Computed values

W3N (R-3c) by r2SCAN => net moment 0.00 μB/atom
Re3ON (P-3m1, No. 164) by r2SCAN, with independent particles => film's extinction coefficient k at 365 nm 2.39, film's refractive index n at 365 nm 3.88
Na4HgP2 (R-3m) by r2SCAN => computed Kane energy of the transition across the least direct gap 0.01 eV
Hf3ZrB4N (Pmmm, No. 47), (111) surface by PBEsol => surface energy 2.63 J/m2
chalcopyrite AgInS2 (I-42d, No. 122), temperature: 600, bands: hse06, carriers: holes, doping: 19 by AMSET without the carriers' screening of phonons (r2SCAN's bands fitted to HSE06's, with spin-orbit coupling) => Seebeck coefficient with 10¹⁹ holes per cm³ at 600 K by AMSET 435 μV/K, peak power factor with holes at 600 K by AMSET 11.5 μW/(cm K²), peak power factor with holes at 600 K by AMSET along the best axis 11.8 μW/(cm K²), ratio of the best axis's peak power factor with holes at 600 K by AMSET to the worst axis's at that doping 1.0, peak figure of merit with holes at 600 K for an assumed lattice 0.44
ZnIn3N4 (P-43m, No. 215) by r2SCAN => shear modulus 45 GPa, Young's modulus 122 GPa
Sc2B2S (P-6m2), (11-22) surface by r2SCAN => work function 3.21 eV
Sr3TeO6 (P21/c, No. 14) by r2SCANh => computed least direct gap 5.26 eV, density 5.46 g/cm³, energy above competing phases 6 meV/atom
CdSn3GeTe4Se (P3m1, No. 156) by r2SCANh => net moment 0.00 μB/atom
ZnAl2Si4P2S (R3m) by r2SCAN => density 2.67 g/cm³, energy above competing phases 41 meV/atom, cohesive energy 4.16 eV/atom
NaSbSe2 (R-3m), (10-14) surface by r2SCAN => surface energy 0.19 J/m2
MgCd2As2 (I41/acd, No. 142), (112) surface by r2SCAN+rVV10 => ionization energy 4.52 eV
Co7Ni8Ga (P4/mmm, No. 123) by r2SCAN => bulk modulus 209 GPa
Cs3RbPb2Ge2 (I-42d, No. 122) by r2SCAN+rVV10 => bulk modulus 15 GPa
AgCuO2 (C2/m) by HSE06 => computed least direct gap 1.88 eV, density 6.40 g/cm³, energy above competing phases 112 meV/atom
As2Se3 (R-3m, No. 166), carriers: holes by HSE06 with spin-orbit coupling where it matters, averaged at 300 K, over all directions => mean hole mass in HSE06 0.36 mₑ
ZrMo8O26 (P-1, No. 2) by r2SCAN => static permittivity 37.2
Zr7NbN8 (Fm-3m, No. 225) by r2SCAN => net moment 0.00 μB/atom
CaTi2SnO6 (Pmc21) by G0W0 with the Bethe-Salpeter equation (from r2SCAN) (remark: estimated for the indirect exciton, with the direct one at 2.95 eV) => computed optical gap by G0W0 and the Bethe-Salpeter equation 2.80 eV
Cs2Sb2(O2)F10 (P2/m) by r2SCAN+rVV10 => net moment 0.00 μB/atom
MoSi2 (Cccm, No. 66), (011) surface by r2SCAN => work function 5.04 eV; vs experimental value: MoSi2 (I4/mmm): work function 4.73 eV
chalcopyrite ZnGeP2, temperature: 300 by Boltzmann equation in r2SCAN => mean lattice thermal conductivity in r2SCAN at 300 K 41.3 W/(m K), lattice thermal conductivity in its worst direction at 300 K by the Boltzmann equation in r2SCAN 41.28 W/(m K), ratio of the best direction's lattice thermal conductivity to the worst's at 300 K by the Boltzmann equation in r2SCAN 1.00, mean width of the phonons, as a share of their frequency, at 300 K by the Boltzmann equation in r2SCAN 0.72 %, share of the lattice thermal conductivity that is tunnelling between modes at 300 K by the Boltzmann equation in r2SCAN 0.50 %; vs experimental value: thermal conductivity 36 W/(m K) (chalcopyrite, single crystal)
Cu2TiSe3 (C222, No. 21) by r2SCAN+rVV10 => bulk modulus 29 GPa
Pt3Cu2ZnH2 (P-3m1, No. 164) by r2SCAN => density 14.45 g/cm³, energy above competing phases 206 meV/atom, cohesive energy 3.91 eV/atom, states at Fermi level 0.33 per eV per atom